DFT results

NiAl [Pm-3m], slip by 1/2[1-11] on (110), under 2% compressive biaxial strain in the plane | LDA on r²SCAN geometries (remark: not checked against measurements) | unstable stacking fault energy (also relaxed sideways) 788 mJ/m²
the reaction Al(acac)(CH3)2* → Al(CH3)2* + acac* on Al-terminated RuAl(100), acac: acetylacetonate | harmonic transition-state theory on rev-vdW-DF2 (remark: this method missed its lab check on barriers; DFT didn't follow the whole path) | log10 of the forward rate constant in s⁻¹ (200 °C) -7.3 | log10 of the forward rate constant in s⁻¹ (300 °C) -3.4 | log10 of the forward rate constant in s⁻¹ (400 °C) -0.7 | log10 of the backward rate constant in s⁻¹ (300 °C, per site at unit coverages) 10.0 | log10 of the reaction probability per collision from the gas (300 °C) -0.8
hydrogen-containing amorphous carbon (36 at.% H, cell formula C96H54), one Xe atom, at the bottleneck of one cell, 17-membered C ring, centered 1.47 Å from the nearest atom of the unperturbed glass, shortest contact Xe–H 2.27 Å | transition-state theory on r²SCAN+rVV10 (remark: not checked against measurements; the glass is a bond-switching model; uncertain by an order of magnitude or more; a real film may be far more permeable) | log10 of the permeability in mol/(m s Pa) (that cell's, dilute gas, 25 °C) -91.4 | log10 of the permeability in mol/(m s Pa) (that cell's, dilute gas, 200 °C) -63.1 | log10 of the permeability in mol/(m s Pa) (that cell's, dilute gas, 400 °C) -48.7
α-Al2O3, P-for-Al substitution (P_Al), neutral defects, 1 × 10²⁰ cm⁻³, directionally averaged | PBEsol (partly with r²SCAN force constants) + T-matrix and Boltzmann transport (remark: the same calculation in r2SCAN missed its lab check) | lattice thermal conductivity at 200 K 48.3 W/(m K) | lattice thermal conductivity at 400 K 21.2 W/(m K) | lattice thermal conductivity at 600 K 14.3 W/(m K)
diamond (C), substitutional F atom (F_C), q = -2, S = 1/2, approximate Cs symmetry | DD-PBE0 on HSE06 geometries | net spin on all the C atoms 0.93 electrons | net spin on all the F atoms 0.07 electrons
SiGe (F-43m) with Tl on 3.12% of the Ge sites (7.3×10²⁰ cm⁻³), ordered alloy, periodic array of neutral dopants, at the undoped r2SCAN lattice, no spin-orbit coupling | DFT-r2SCAN (remark: not checked against measurements) | Fermi level below the valence band edge (undoped host with as many holes in rigid bands) 0.296 eV | density of states at the Fermi level (undoped host with as many holes in rigid bands) 4e+21 per eV per cm³
amorphous SiO2 surface with an OH density of 4.1 nm⁻², reaction pyrrole → NC4H4* + H* (by N-H scission, opening one of the surface's Si-O bonds), 1.45 nm² surface unit cell | r²SCAN+rVV10 (remark: this method missed its lab check on barriers; one patch of a glass that a learned potential made; the slab has a lower form) | transition-state energy (relative to the separated reactants) 1.30 eV
polar Pca2₁ phase of Hf0.5Zr0.5O2 with 18.8 cat.% Al and compensating vacancies on 4.69% of O sites, 0 GPa, Hf13Zr13Al6O61 quasirandom supercell, single configuration, single domain, 1-axis on the long axis, 3-axis on the polarization vector as defined from cubic fluorite | DFT-PBEsol (remark: not checked against measurements) | elastic constant C11 303 GPa | elastic constant C22 323 GPa | elastic constant C33 305 GPa | elastic constant C23 108 GPa | elastic constant C13 87 GPa | elastic constant C12 117 GPa
amorphous InGaZnO4 (cooled at 270 K/ps), Zn atom (bonded to 4 O at 2.00 to 2.10 Å), defect-free, quenched sample 5 | LAK on r²SCAN geometries (remark: such values missed their lab check; a learned potential made the glass) | quadrupole coupling C_Q of ⁶⁷Zn 15.9 MHz
SiCl2N(CH3)2 adsorbed on Si-terminated ZrSi2(021) (axes c < a < b) | rev-vdW-DF2 | shortest bond from adsorbate Si to surface Si 2.33 Å | shortest bond from adsorbate Cl to surface Zr 2.97 Å | C-N bond length within the adsorbate 1.46 Å | N-Si bond length within the adsorbate 1.71 Å | longest Si-Cl bond length within the adsorbate 2.12 Å
H_i in a-In-Ga-O (In:Ga = 1:2), site-averaged value | HISS (remark: a learned potential made the glass; not checked against measurements; in r2SCAN it would probably ionise first at some sites; a larger cell would probably lower r2SCAN's barrier at most sites) | lowest single-hop barrier (charge -1, from H on metal to a hydroxyl) 1.44 eV
cubic AsB [F-43m], Sb-for-B substitution (Sb_B), charge state +2, free-carrier scattering neglected, defect concentration 1 × 10²⁰ cm⁻³ | PBEsol (partly with r²SCAN force constants) + T-matrix and Boltzmann transport (remark: the same calculation in r2SCAN missed its lab check on dopants that give free carriers; from a small supercell, whose images affect the defect strongly) | lattice thermal conductivity at 300 K (with only the defect's mass change) 146 W/(m K) | lattice thermal conductivity at 300 K (with only the defect's force-constant change) 197 W/(m K)
diamond cubic Si, Ga-Se pair (Ga_Si–Se_Si), charge +1, atom: Ga with 3 Si at 2.37 Å and 1 Se at 2.65 Å, part of the defect | PBEsol ΔSCF on r²SCAN geometries (remark: such values missed their lab check, which had only other elements; one k-point can split like atoms by about 0.3 eV) | core-level Ga 2p binding-energy shift (relative to Ga on Si's site at charge -1) 1.21 eV
amorphous oxide with a metal composition of In:Ga:Zn = 1:4:1, O atom (bonded to 2 Ga and 2 Zn; 3.01 Å from the defect) at an O vacancy (charge 0; the missing O was bonded to 3 Ga; nearest metals Ga at 1.5 Å, Ga at 1.7 Å, Ga at 2.3 Å, Ga at 3.1 Å and Zn at 3.1 Å) | HSE06 on r²SCAN geometries (remark: such values missed their lab check; a learned potential made the glass) | quadrupole coupling C_Q of ¹⁷O -3.33 MHz
gas-phase reaction Te(NEt2)2 + H2O → Te(NEt2)(OH) + HNEt2 | CCSD(T)//PBE0-D3(BJ) (remark: not checked against measurements; the barrier from the reactants' complex may be much higher) | activation enthalpy at 298 K (one step, from separated reactants) 36.1 kJ/mol
gas-phase dissociative electron attachment e⁻ + OsCp2 → OsCp⁻ + Cp | B2GP-PLYP-D3(BJ)//ωB97X-D3(BJ) (remark: not checked against measurements; a ground state's spin is unsure) | thermochemical threshold energy at 0 K 6.19 eV
clean Mo(110), reaction [C4H9S]* + Mo(MeCp)(CO)2(NO) → [C4H9S]Mo(MeCp)(CO)(NO)* + CO (Mo(MeCp)(CO)2(NO) = dicarbonyl(methylcyclopentadienyl)(nitrosyl)molybdenum) at a full inhibitor layer of butanethiol (bound by BuSH → C4H9S* + ½ H2; 5.9 per nm²), A = 1.54 nm², P = 10 Pa | transition-state theory on r²SCAN+rVV10 (remark: not checked against measurements; from a constrained structure, not a true saddle; with estimated vibrations) | log10 of the prefactor of the reaction from the adsorbed state in s⁻¹ (250 °C) 9.6 | log10 of the rate constant of the reaction from the adsorbed state in s⁻¹ (250 °C) -40.6
rutile TiO2 [P42/mnm], Pb on Ti's site | DFT-r2SCAN (remark: this charge state isn't settled) | distance from the Pb atom to its nearest neighbour, O (charge +2) 2.10 Å | displacement of the Pb atom from the lattice site (charge +2) 0.10 Å
Cu/Cu(111), single adatom at an A-type step with alternating Cu and Ge edge atoms | DFT-PBEsol (remark: the same calculation in r2SCAN+rVV10 missed its lab check on metal adatoms; the added element's arrangement is assumed) | adsorption energy at the step's foot, from the free atom (negative if bound) -3.743 eV
added magnesium atom in amorphous SiO2 of normal density made by bond switching, charge state 0, averaged over the lowest-energy site in each cell | DD-PBE0 on r²SCAN geometries (remark: not checked against measurements; the glass is a bond-switching model) | solution energy (against a free Mg atom) -0.74 eV
bare tetragonal SrTiO3(001), TiO2-ended, etch step CH3F(g) → CH3 (on 1 O) + F (on 1 Ti) (CH3F breaking its C-F bond), 1.21 nm² cell | HSE06-D3(BJ)//r²SCAN+rVV10 (remark: not checked against measurements) | activation barrier (from the adsorbed state) 1.94 eV | transition-state energy (relative to the separated reactants) 1.31 eV | reverse barrier 3.12 eV
gas-phase ion-pair formation e⁻ + PMe2 → PMe⁺ + CH3⁻ + e⁻ | PBE0-D3(BJ)//ωB97X-D3(BJ) (remark: not checked against measurements) | thermochemical threshold energy at 0 K 11.84 eV
amorphous oxide with a metal composition of In:Ga:Zn = 1:3:6, Zn atom (bonded to 4 O; 3.65 Å from the defect) at an O vacancy holding one H (charge +1; as H on metal; the missing O was bonded to 1 In and 2 Zn; nearest metals Zn at 1.9 Å, In at 2.1 Å, Zn at 2.4 Å, Zn at 3.0 Å and Zn at 3.0 Å) | LAK on r²SCAN geometries (remark: such values missed their lab check; a learned potential made the glass) | quadrupole coupling C_Q of ⁶⁷Zn 25.1 MHz
Ge-doped 4H-SiC (P6₃mc, 1.0×10²¹ cm⁻³, 2.08% of C sites substituted), ordered neutral k-site dopants, 4 Si neighbors, undoped-host lattice (r2SCAN), site sym. 3m, w/o SOC | TASK on r²SCAN geometries (remark: not checked against measurements; another form is close in energy, and other methods may prefer it) | shift on doping of the lowest level into which the valence band edge splits -0.306 eV | spectral weight of the lowest level into which the valence band edge splits 43 % | shift on doping of the second-lowest level into which the valence band edge splits 0.362 eV | spectral weight of the second-lowest level into which the valence band edge splits 53 %